DFT results

ordered Sn<sub>0.25</sub>Ge<sub>0.25</sub>Si<sub>0.5</sub> in I-42d, #122 / HSE / κ<sub>L</sub> along a at 300 K (HSE06, BTE) 59.10 W m⁻¹ K⁻¹ / phononic thermal conductivity κ<sub>ph</sub> parallel to the crystallographic b axis at 300 K from the BTE at the HSE06 level 59.10 W m⁻¹ K⁻¹ / κ<sub>L</sub>,c (300 K, BTE, HSE06) 52.78 W m⁻¹ K⁻¹ / Λ<sub>50</sub> at 300 K (phonon BTE, HSE06) 717.3 nm / average lattice thermal conductivity without isotope scattering at 300 K from the Boltzmann transport equation using HSE06 73.00 W m⁻¹ K⁻¹ / τ<sub>4ph</sub>⁻¹/τ<sub>tot</sub>⁻¹ for heat-carrying phonons at T = 300 K (HSE06, Boltzmann equation) 9.6 %
NaZn<sub>2</sub>GaTe<sub>4</sub> in I-42m, #121 / r²SCAN / r2SCAN Boltzmann-transport lattice thermal conductivity κ<sub>l</sub> along the best-conducting direction at 300 K 2.24 W m⁻¹ K⁻¹
Sc<sub>2</sub>Hf<sub>3</sub>Ge<sub>4</sub> in P2<sub>1</sub>/c, #14 / r²SCAN / highest Γ-point phonon frequency without LO–TO splitting 243 cm-1 / lowest optic-mode frequency ω<sub>opt</sub>,min 75 cm-1 / frequency ω for in-phase motion of scandium and its periodic copies 184.5 cm-1
RuAsTe in P21/c / G0W0 with spin-orbit coupling / calculated band gap 1.3 eV
Y8As3S4 in C2/m / r2SCAN, with independent particles / extinction coefficient k of the film at 248 nm 1.30 / real part of the film's complex refractive index at 248 nm 2.23
SmSbO4 in P-1 / r2SCANh / ε<sub>∞</sub> 3.90 / frequency of the lowest-lying optic mode at the zone centre 72 cm-1 / maximum zone-center phonon frequency with LO-TO splitting 808 cm-1
ordered Cd<sub>0.2</sub>Zn<sub>0.8</sub>Se in I-4m2, #119 / r²SCAN / B<sub>0</sub> 62 GPa
Sr<sub>2</sub>ZnO<sub>3</sub> in C2/c, #15 / HSE / calculated band gap 4.2 eV
CdZnTe2 in I-42d / r2SCAN+rVV10 / r2SCAN Boltzmann-transport lattice thermal conductivity κ<sub>l</sub> along the best-conducting direction at 300 K 5.50 W m⁻¹ K⁻¹
Hg<sub>2</sub>CdTe<sub>2</sub>Se in Cmc2<sub>1</sub>, #36, (310) surface / r2SCAN+rVV10 / E<sub>surf</sub> 0.3 J m⁻²
cotunnite-type SrH<sub>2</sub>, (102) surface / r2SCAN+rVV10 / E<sub>surf</sub> 0.6 J m⁻²
BaRh<sub>2</sub> in Fd-3m, #227 / r2SCAN+rVV10 / formation energy -0.2 eV/atom